- CsPaSe3 [Pm-3m]: PBEsol formation enthalpy -1.38 eV per atom
- hexagonal Cd3Ca2GeP2 [P6_3/mmc, #194]: r2SCAN formation enthalpy -0.63 eV per atom
- I6BrCl [P1]: r²SCAN+D4 formation enthalpy -0.06 eV per atom
- rhombohedral vanadium monoxide [R3m, #160]: r²SCAN+U+rVV10 formation enthalpy -2.10 eV per atom [lab value: VO (face-centred cubic, Fm-3m): formation enthalpy = -431.8 kJ/mol (298 K)]
- rhombohedral beryllium aluminate [R3m, #160]: PBE0 formation enthalpy -3.06 eV per atom [lab value: BeAl2O4 (Pnma): formation enthalpy = -549.4 kcal/mol (298 K)]
- tetragonal MnMgRbSb2 [P4_222, #93]: r2SCAN formation enthalpy -0.49 eV per atom
- hexagonal Be3HfB2 [P6/mmm, #191]: r2SCAN formation enthalpy -0.16 eV per atom
- orthorhombic MnCuTeO6 [Pnn2, #34]: r²SCAN+U formation enthalpy -1.28 eV per atom